Simulation summary

We ran r²SCAN-D4/SMD//B3LYP-D4 with 12 explicit outer waters on [Mn(C6H5N3)(H2O)5]²⁺(aq) ⇌ [Mn(C6H4N3)(H2O)5]⁺(aq) + H⁺(aq) (ligand, in any protonation state: benzotriazole) (remark: the same calculation in ωB97M-V/SMD missed its lab check; the method's mean absolute error on like measurements is 2.6 log units) and found that its −log₁₀ Ka (T = 25 °C) is 4.3.

When the aqueous equilibrium [Ag(C3H2O4)(H2O)2]⁻ ⇌ [Ag(C3H2O4)(OH)]²⁻ + H2O + H⁺ (ligand, in any protonation state: malonate) is calculated with PBE0-D3(BJ)/SMD//B3LYP-D4 with no outer waters and a literature proton hydration energy (remark: the same calculation in ωB97M-V/SMD missed its lab check; the method's mean absolute error on like measurements is 4.1 log units), the −log₁₀ Ka (T = 25 °C) is 12.5.